Calculated properties

* SnWP<sub>2</sub>O<sub>8</sub> (C2/m, monoclinic): HSE06 highest W on-site moment magnitude within atom-centered spheres 0.90 Bohr magnetons
* GaZn<sub>3</sub>Cu<sub>3</sub> (Cmmm, orthorhombic): r2SCAN abs. cross section per particle volume (small sphere in water, 400–700 nm) 21 μm²/μm³, abs. cross section per particle volume (small sphere in water, 700–1350 nm) 1.3 μm²/μm³
* NiK<sub>2</sub>O<sub>2</sub> (I4/mmm, tetragonal): r²SCAN+U hole effective mass m<sub>h</sub>* in the (001) plane 1.8 m₀
* Cu<sub>2</sub>Sr<sub>2</sub>SbAs (P-6m2, hexagonal): r2SCAN mean atomic volume 24 Å3/atom
* GdZn3As3 (P63/mmc): r2SCAN ab-plane effective electron mass 0.39 m₀, m<sub>e</sub>*[001] 1.9 m₀
* ordered Hf<sub>0.8</sub>Zr<sub>0.2</sub>Ru (P4/mmm, tetragonal): r2SCAN density of states at the Fermi energy 0.18 per eV per atom
* Sc<sub>2</sub>MnNa<sub>2</sub>S<sub>6</sub> (C2/m, monoclinic): r2SCAN electron effective mass for density of states calculations 4.2 m₀, effective density of states at the conduction band edge at room temperature 2.1e+20 cm⁻³, energy separation to the next conduction band of the same spin 0.10 eV, energy distance to the bottom of the conduction band of opposite spin 0.64 eV, hole mass 0.73 m₀, hole density-of-states effective mass 0.98 m₀
* PdBaS<sub>2</sub> (Cmcm, orthorhombic): r²SCAN+rVV10 modulus of rigidity (G) 22.2 GPa, modulus of elasticity in tension 57.9 GPa, negative ratio of transverse to axial strain 0.30, volumetric mass density 5.05 g cm⁻³, incompressibility K 48.6 GPa, universal anisotropy index A^U 0.90
* NiRh2Te2 (Ibam): r2SCAN minimum nickel–tellurium bond distance d<sub>min</sub> 2.51 Å, minimum rhodium–tellurium bond distance d<sub>min</sub> 2.57 Å
* Al<sub>3</sub>GaRh<sub>2</sub>Sc<sub>2</sub> (Cm, monoclinic): r2SCAN average partial charge on scandium by Bader partitioning 1.58 e, average partial charge on rhodium by Bader partitioning -3.10 e, average partial charge on gallium by Bader partitioning -0.44 e, average partial charge on aluminum by Bader partitioning 1.16 e
* BiCuSrSb (P4/nmm, tetragonal): r²SCAN+rVV10 imaginary part of the dielectric constant due to interband transitions at 0.5 eV 55, imaginary part of the dielectric constant due to interband transitions at 0.75 eV 23, imaginary part of the dielectric constant due to interband transitions at 1 eV 9.4, imaginary part of the dielectric constant due to interband transitions at 1.25 eV 3.4, imaginary part of the dielectric constant due to interband transitions at 1.5 eV 1.9, imaginary part of the dielectric constant due to interband transitions at 2 eV 3.6
* intermetallic Hf2FeRu (No. 123): r2SCAN plasma energy 3.65 eV, root mean square (RMS) electron velocity on the Fermi surface 5.82 ×10⁵ m/s, ρ<sub>0</sub> × λ 22.4 ×10⁻¹⁶ Ω m², ω<sub>p</sub>,min 3.25 eV, max. plasma freq. 3.83 eV, resistivity scaling figure of merit ρλ for the best axis 20.0 ×10⁻¹⁶ Ω m²
* Mg4GaSn3 (Pmm2), 119Sn Mössbauer spectrum: r2SCAN average isomer shift relative to CaSnO<sub>3</sub> or SnO<sub>2</sub> 2.15 mm/s
* ScMnPt6 (P4/mmm): r2SCAN μ_0M_s 0.44 T, DOS spin polarization at E<sub>F</sub> 15 %
* Mg8RhGa2 (C2/m): r2SCAN ħω_p (intraband, unscreened) 5.07 eV, unscreened plasma energy (minimum over polarisation directions) 4.75 eV, lowest plasmon excitation energy 12.46 eV, plasmonic FOM (−Re ε/Im ε) at 633 nm 0.44, solar absorptance of an opaque sample 31 %, daylight transmittance of a 10 nm film 16 %
* Rh<sub>2</sub>LaSi (Cmcm, orthorhombic): r2SCAN imaginary part of the dielectric constant due to interband transitions at 0.5 eV 42, imaginary part of the dielectric constant due to interband transitions at 0.75 eV 31, imaginary part of the dielectric constant due to interband transitions at 1 eV 28, imaginary part of the dielectric constant due to interband transitions at 1.25 eV 32, imaginary part of the dielectric constant due to interband transitions at 1.5 eV 27, imaginary part of the dielectric constant due to interband transitions at 2 eV 20
* Mo<sub>2</sub>VTaB<sub>4</sub> (Amm2, orthorhombic): r2SCAN shortest B–B distance 1.79 Å, minimum vanadium–boron bond distance d<sub>min</sub> 2.28 Å, minimum molybdenum–boron bond distance d<sub>min</sub> 2.31 Å, minimum tantalum–boron bond distance d<sub>min</sub> 2.34 Å
* AgPt<sub>4</sub>Pd<sub>2</sub> (C2/m, monoclinic): r2SCAN CIELAB lightness L* 89, a* 0.00, CIELAB b* 4, chroma in the CIE L*a*b* colour space 4
* ScHf3S6 (C2/m): r2SCAN reflectance at a wavelength of 450 nm 21 %, reflectance at a wavelength of 550 nm 13 %, reflectance at a wavelength of 633 nm 26 %, reflectance at a wavelength of 650 nm 33 %
* Zn<sub>2</sub>CdMgO<sub>4</sub> (I-42m, tetragonal): r2SCAN C<sub>11</sub> 159 GPa, C<sub>12</sub> 122 GPa, C<sub>13</sub> 119 GPa, C<sub>33</sub> 143 GPa, C<sub>44</sub> 55.9 GPa, C<sub>66</sub> 59.0 GPa
* CdYb<sub>2</sub>Sb<sub>2</sub> (Cmc2<sub>1</sub>, orthorhombic): r²SCAN+rVV10 wavelength of the reflectance dip 710 nm, reflectance at the dip 32 %
* NiY<sub>3</sub>Ge<sub>3</sub> (C2/m, monoclinic): r2SCAN ħω_p (intraband, unscreened) 2.38 eV, unscreened plasma energy (minimum over polarisation directions) 2.24 eV, lowest plasmon excitation energy 15.26 eV, solar absorptance of an opaque sample 52 %, daylight transmittance of a 10 nm film 32 %, spectral width of the hyperbolic regime 0.00 eV
* HfMnO<sub>4</sub> (P2/c, monoclinic): r²SCAN+U average partial charge on manganese by Bader partitioning 2.04 e, average partial charge on hafnium by Bader partitioning 2.75 e, average partial charge on oxygen by Bader partitioning -1.20 e
* LaCoPd2Ga4 (R-3m): r2SCAN palladium 4d occupation number per atom 9.2, palladium 4d band centre (filled states only, Fermi level at zero) -3.76 eV, gallium 4s occupation number per atom 1.1, gallium 4s band centre (filled states only, Fermi level at zero) -6.85 eV, gallium 4p occupation number per atom 2.2, gallium 4p band centre (filled states only, Fermi level at zero) -3.47 eV
* Ti3V3Pd2 (R32): r2SCAN mean atomic volume 15 Å3/atom
* PuLaH<sub>5</sub> (Cc, monoclinic): r2SCAN Pu-projected spin moment magnitude from a calculation with spin-orbit coupling 4.24 Bohr magnetons
* IrRuCa<sub>2</sub>Si<sub>2</sub> (P-4m2, tetragonal): r2SCAN plasma energy 2.75 eV, root mean square (RMS) electron velocity on the Fermi surface 3.56 ×10⁵ m/s, ρ<sub>0</sub> × λ 24.2 ×10⁻¹⁶ Ω m², ω<sub>p</sub>,min 2.01 eV, max. plasma freq. 3.06 eV, resistivity scaling figure of merit ρλ for the best axis 20.5 ×10⁻¹⁶ Ω m²
* Y6PdAl2 (P42/mnm): r2SCAN formation enthalpy -0.4 eV per atom
* niobium (P6<sub>3</sub>/mmc, hexagonal): r2SCAN bulk modulus B 175 GPa [observed: Nb (Im-3m): bulk modulus 171 GPa (isothermal, diamond anvil cell XRD)]
* MgTi2In3 (P4/mmm): r2SCAN calculated energy band gap 0.0 eV
* HfSc<sub>2</sub>Li<sub>2</sub>S<sub>6</sub> (C2/m, monoclinic): r2SCAN electron effective mass at 3° from the a axis 0.51 m₀, conduction-band effective mass along b 0.54 m₀, m<sub>e</sub>* (3° from c*) 0.90 m₀
* Ni<sub>2</sub>Mg<sub>2</sub>La (C2/m, monoclinic): r2SCAN calculated energy band gap 0.0 eV